{"compound": "A-type lanthanum sesquioxide", "system": "vacancy–yttrium complex (V_O–Y_La), charge +1, spin 1/2, on the O site with 6 La at a mean 2.73 Å, about Cs symmetry, nucleus: La with 7 O at 2.35 to 2.75 Å, 3.82 Å from the atom with the most spin", "method": "DD-PBE0 on HSE06 geometries", "net spin on the atom (in its Voronoi cell) [electrons]": 0.001}
{"compound": "GaP (gallium monophosphide)", "system": "vacancy–tellurium complex (V_Ga–Te_P), charge -1, spin 1/2, about Cs symmetry, nucleus: Ga with 4 P at 2.35 to 2.38 Å, 2.35 Å from the atom with the most spin, mean of 2 alike", "method": "r²SCAN on HSE06 geometries", "net spin on the atom (in its Voronoi cell) [electrons]": 0.007}